First-principles data

- K₂AlH₅ in P4/mmm: PBEsol+D3(BJ) ΔE_f -0.29 eV per atom
- CuAgIn₂S₂Se₂ in P1: r2SCAN ΔE_f -0.58 eV per atom
- B₇NAs₆ in I4̄m2: PET-OMat-S (machine-learned potential) ΔE_f 0.09 eV per atom
- MnHfF6 in R-3: r²SCAN+rVV10 (remark: doubtful: it relaxed to a cell whose proportions differ from the given one's by over 8%) ΔE_f -3.65 eV per atom
- Al₃As₂Sb in Imm2: PBEsol ΔE_f -0.31 eV per atom
- Sc₃Cu₄Si₂ in P6̄2m: r²SCAN+SOC ΔE_f -0.56 eV per atom
- InAl₃P₂Sb₂ in R3m: PBEsol+D3(BJ)+SOC ΔE_f -0.15 eV per atom
- Mg₂SiSn in I4/mmm: r²SCAN+D3(BJ) ΔE_f 0.05 eV per atom